## CoRh2Zn (space group Fm-3m), pair: Co Zn
a learned potential results
minimum energy cost of exchanging two atoms (MLIP): 0.10 eV
relative energy of the lowest alternative ordering in a small cell (MLIP): -12 meV atom⁻¹

## trigonal Ga2Li2PdZn (space group #164), pair: Ga Zn
a learned potential results
minimum energy cost of exchanging two atoms (MLIP): 0.13 eV
relative energy of the lowest alternative ordering in a small cell (MLIP): 7 meV atom⁻¹

## Ru3Rh3Ge8 (space group I-4), pair: Rh Ru
a learned potential results
minimum energy cost of exchanging two atoms (MLIP): -0.13 eV
relative energy of the lowest alternative ordering in a small cell (MLIP): -8 meV atom⁻¹